Calculated properties

In4GaAsPSb3 [Pm, No. 6] | WC (remark: doubtful: it includes the strain energy of another functional's geometry) | alloy formation enthalpy from the R3m parent compounds GaIn4As2Sb3 and GaIn4P2Sb3: -0.312 meV/atom